{"formula": "BaSF", "sg": "C2/m", "xc": "HSE06", "heat of formation [eV per atom]": -2.82}
{"formula": "ScGa2InN4", "sg": "Pmm2, No. 25", "xc": "PBEsol", "heat of formation [eV per atom]": -0.68}
{"formula": "In4BN2As3", "sg": "R3m, No. 160", "xc": "SCAN+rVV10", "remark": "doubtful: it includes the strain energy of another functional's geometry", "heat of formation [eV per atom]": 0.02}
{"formula": "RbLiCdSe2", "sg": "I-4m2, No. 119", "xc": "LDA", "remark": "doubtful: it includes the strain energy of another functional's geometry", "heat of formation [eV per atom]": -1.04}
{"formula": "ScTiNi", "sg": "P-62m, No. 189", "xc": "r²SCAN+rVV10", "heat of formation [eV per atom]": -0.33}
{"formula": "CsLuO2", "sg": "R-3m, No. 166", "xc": "PBEsol", "heat of formation [eV per atom]": -2.69}
{"formula": "CaLi4Sb2", "sg": "R-3m, No. 166", "xc": "HSE06", "heat of formation [eV per atom]": -0.86}
{"formula": "Lu2Pd5PtSi", "sg": "Cm, No. 8", "xc": "PBEsol", "heat of formation [eV per atom]": -0.93}
{"formula": "rhombohedral LaCuO3", "xc": "PBEsol", "heat of formation [eV per atom]": -2.10}
{"formula": "Ta3Co5", "sg": "Cmmm, No. 65", "xc": "PET-OMat-S (machine-learned potential)", "heat of formation [eV per atom]": -0.18}
{"formula": "Mo5Ru", "sg": "P4/mmm, No. 123", "xc": "r2SCAN", "heat of formation [eV per atom]": 0.11}
{"formula": "PtAu2InBi", "sg": "P3m1, No. 156", "xc": "MACE-MPA-0 (machine-learned potential)", "heat of formation [eV per atom]": -0.02}
{"formula": "rock-salt magnesium sulfide", "sg": "Fm-3m, No. 225", "xc": "HSE06", "heat of formation [eV per atom]": -1.59, "experimental value": "formation enthalpy -351 kJ/mol (rock-salt, 298 K)"}
{"formula": "LiTiIrSn", "sg": "F-43m", "xc": "HSE06", "heat of formation [eV per atom]": -0.85}
{"formula": "IrCu2Al3", "sg": "P-3m1, No. 164", "xc": "vdW-DF-C09", "remark": "doubtful: it includes the strain energy of another functional's geometry", "heat of formation [eV per atom]": -0.47}
{"formula": "Ba2PtCu", "sg": "P2_1/m, No. 11", "xc": "r2SCAN", "heat of formation [eV per atom]": -0.48}
{"formula": "Sr2ZrHfO6", "sg": "P2_1/c, No. 14", "xc": "MS1", "remark": "doubtful: it includes the strain energy of another functional's geometry", "heat of formation [eV per atom]": -3.49}
{"formula": "In3B5P6As2", "sg": "R3m", "xc": "r2SCAN", "remark": "doubtful: it includes the strain energy of another functional's geometry", "heat of formation [eV per atom]": -0.04}
{"formula": "Ti4FeZn", "sg": "P4/mmm, No. 123", "xc": "HSE06", "heat of formation [eV per atom]": -0.06}
{"formula": "ScTaN2O", "sg": "P4mm", "xc": "LDA", "heat of formation [eV per atom]": -2.05}
{"formula": "Ba2ZrO2Se2", "sg": "I4/mmm, No. 139", "xc": "r2SCAN", "heat of formation [eV per atom]": -2.80}
{"formula": "CuAl3P2Se2", "sg": "P-4m2, No. 115", "xc": "MACE-MPA-0 (machine-learned potential)", "heat of formation [eV per atom]": -0.61}
{"formula": "Ga3B3As4Bi2", "sg": "P3m1, No. 156", "xc": "LDA", "remark": "doubtful: it includes the strain energy of another functional's geometry", "heat of formation [eV per atom]": 0.27}
{"formula": "ScPtAg2", "sg": "P4/mmm", "xc": "HSE06", "heat of formation [eV per atom]": -0.50}